Calculated properties

In8NiY2 [P4/mmm]; r2SCAN meta-GGA; mean Bader charge (Y): 1.46 e; mean Bader charge (Ni): -0.51 e; mean Bader charge (In): -0.30 e